Computed values

Within GFN1-xTB (tight binding), 4H-SiC in P63mc (started as P63mc (form 1)) is found to have a longitudinal speed of sound in a polycrystal of 11.41 km/s, a transverse speed of sound in a polycrystal of 6.768 km/s and an elastic Debye temperature of 994.6 K. Experimentally, it has a longitudinal speed of sound of 13.5 km/s (4H) and a Debye temperature of 1300 K (4H, 300 K). Experimentally, SiC (phase not stated) has a transverse speed of sound of 7.74 km/s (ceramic, SiC-B grade, density 3.23 g/cm3).
Pb2MnHgO4 in P4/mmm (at 5 GPa) was studied in mBJ, where its net magnetic moment equals 0.00 μB per atom.